DFT results

gas-phase reaction e + SbS → Sb⁺ + S + 2e / B2GP-PLYP-D3(BJ)//ωB97X-D3(BJ) (remark: not checked against measurements; an atom's spin-orbit lowering may be too small) / thermochemical reaction threshold ΔE(0 K) 12.19 eV
C vacancy near the SiO2/4H-SiC interface, with SiO2 on both polar faces, 6.4 Å into the 4H-SiC from interface 1, the Si face, (0001), of 4H-SiC against SiO2, at a site bonded to 4 Si / HISS (remark: one site in one model; the same calculation in HSE06 missed its lab check) / Fermi level above the 4H-SiC VBM at which charge states +2 and +1 have equal formation energy 1.91 eV / Fermi level above the 4H-SiC VBM at which charge states +1 and 0 have equal formation energy 1.98 eV / Fermi level above the 4H-SiC VBM at which charge states 0 and -1 have equal formation energy 3.12 eV / Fermi level above the 4H-SiC VBM at which charge states -1 and -2 have equal formation energy 3.18 eV